First-principles data

NiTeO2 (#1), Au_Ni (4-fold site), 1-in-8 replacement; r²SCAN; net spin moment of the cell 1 μB; largest spin moment on one atom 1.534 μB
kagome-staircase nickel orthovanadate, Co_V, 1-in-4 replacement; HLE16; net spin moment of the cell 18 μB; largest spin moment on one atom 2.773 μB
orthorhombic antimony sulfide, W_Sb (5-fold site), 1-in-16 replacement; rVV10; net spin moment of the cell 2.995 μB; largest spin moment on one atom 1.416 μB
MgZn6O7 (#8), Ag_Zn (site 3 of 6), 1-in-18 replacement; PBEsol; net spin moment of the cell 1 μB; largest spin moment on one atom 0.258 μB
VS2N3Br2 (P-1), neutral S-on-N antisite (site 2 of 3), 32-atom cell; rVV10; net spin moment of the cell 1 μB
NaMgIrH6 (F-43m), neutral H vacancy, 36-atom cell; mTASK; net spin moment of the cell 1 μB; largest spin moment on one atom 0.382 μB
B-tantala, Mo_Ta, with 12.5% molybdenum; PBEsol+SOC; net spin moment of the cell 0.994 μB; largest spin moment on one atom 0.710 μB; largest orbital moment on one atom, in size 0.075 μB
InCdGaF6 (#149), H_i⁰, cell size N_atoms = 27; r²SCAN; net spin moment of the cell 1 μB; largest spin moment on one atom 0.122 μB
MoO3-II (P21/m), Au substituting for Mo, 1 in 8; r²SCAN; net spin moment of the cell 1 μB; largest spin moment on one atom 0.849 μB
Hg2Zn4S5Se (P3m1), neutral Hg vacancy (site 2 of 2), 36-atom cell; r2SCAN+D3(BJ)-ATM (remark: doubtful: the moment doesn't fit the electron count, so bands are partly filled on this k-mesh); net spin moment of the cell 0.723 μB; largest spin moment on one atom 0.113 μB
K3BP2 (#15), Se_P, 1-in-8 replacement; r²SCAN (remark: doubtful: the cell isn't fully relaxed); net spin moment of the cell 1 μB; largest spin moment on one atom 0.230 μB
4H-germanium carbide (#186), V_Ge⁰ (site 2 of 2), cell size N_atoms = 32; PBEsol (remark: doubtful); net spin moment of the cell 0.438 μB; largest spin moment on one atom 0.241 μB
BaSi4O9 (P-6c2), Sb substituting for Si (6-fold site), 1 in 8; r²SCAN; net spin moment of the cell 0.999 μB; largest spin moment on one atom 0.329 μB
SrCu2B2O6 (#140), Ge_B, 1-in-8 replacement; PBEsol (remark: not the ground state; doubtful: two programs disagree under PBEsol); net spin moment of the cell 8.995 μB
Ba2SrCl6 (P-62m), S substituting for Cl (12-fold site), 2.78% S; BLYP+D3; net spin moment of the cell 1 μB; largest spin moment on one atom 0.747 μB
magnesium orthosilicate (#122), N_O, 1-in-24 replacement; v2-sregTM; net spin moment of the cell 1.014 μB; largest spin moment on one atom 0.545 μB
Al2BiSbO8 (#65), V_Al⁰, cell size N_atoms = 24; r2SCAN+rVV10; net spin moment of the cell 3 μB; largest spin moment on one atom 0.588 μB
PZT 50/50 (#25), F_O (next to 2 Ti), with 16.7% fluorine; LDA; net spin moment of the cell 0.941 μB; largest spin moment on one atom 0.681 μB
HgCrF6 (R-3), neutral Cr vacancy, 32-atom cell; r2SCAN+rVV10; net spin moment of the cell 2 μB; largest spin moment on one atom 0.980 μB
PbMn2Br6, I_Br (next to 3 Mn) in a sheet, 1-in-18 replacement; r2SCAN+rVV10; net spin moment of the cell 30 μB; largest spin moment on one atom 4.627 μB
silicon dioxide (#15), vanadium-for-silicon substitution (site 1 of 2), with 16.7% vanadium; r²SCAN; net spin moment of the cell 1 μB; largest spin moment on one atom 0.789 μB
magnesium orthovanadate (#64), Ag_Mg (site 2 of 2), 1-in-6 replacement; r2SCAN+D3(BJ); net spin moment of the cell 1 μB; largest spin moment on one atom 0.472 μB
ScAl2N3 (#187), V_Al⁰ (site 3 of 3), cell size N_atoms = 48; r²SCAN (remark: doubtful: the moment doesn't fit the electron count, so bands are partly filled on this k-mesh); net spin moment of the cell 2.547 μB; largest spin moment on one atom 0.486 μB
Na2YInI6 (#146), V_Na⁰ (site 1 of 2), cell size N_atoms = 30; PBEsol+SOC; net spin moment of the cell 0.987 μB; largest spin moment on one atom 0.227 μB; largest orbital moment on one atom, in size 0.019 μB
Co3Se4O10Cl2 (#12), In_Co (site 1 of 2), 1-in-6 replacement; optB88-vdW; net spin moment of the cell 14 μB; largest spin moment on one atom 2.479 μB
In2GaBP4 (#6), Li_i⁰, cell size N_atoms = 32; RS-DDH (remark: doubtful); net spin moment of the cell 1 μB
iron(II) pyrophosphate (#12), Si_P, 1-in-6 replacement; r2SCAN+rVV10; net spin moment of the cell 25 μB; largest spin moment on one atom 3.726 μB
scheelite-type strontium molybdate (#88), Sc_Mo, 1-in-4 replacement; BEEF-vdW; net spin moment of the cell 3 μB; largest spin moment on one atom 0.553 μB
CdZn2S3 (#44), V_Zn⁰, cell size N_atoms = 30; r²SCAN (remark: doubtful: the moment doesn't fit the electron count, so bands are partly filled on this k-mesh); net spin moment of the cell 1.203 μB; largest spin moment on one atom 0.214 μB
Ti2Cl3I3 (#38), Sn_Ti, 1-in-8 replacement; r2SCAN+rVV10 (remark: doubtful: the cells may differ in a second way, such as a distortion that only some of them made, so their differences needn't come from the stated change); net spin moment of the cell 6 μB; largest spin moment on one atom 1.012 μB
Fr4AuBr3 (#65), V_Br⁰ (site 2 of 2), cell size N_atoms = 32; PBEsol; net spin moment of the cell 1 μB; largest spin moment on one atom 0.021 μB
MgCdSe2 (#8), Ag_Cd (site 2 of 2), 1-in-8 replacement; BLYP+D3(BJ) (remark: doubtful: the moment doesn't fit the electron count, so bands are partly filled on this k-mesh); net spin moment of the cell 0.855 μB; largest spin moment on one atom 0.172 μB